Calculated properties

According to MS0, As₄BCs₆Ga [C2, #5] has an energy relative to the composition-weighted average of Cs₃BAs₂ and Cs₃GaAs₂ in their C2/c forms of 6.609 meV/atom.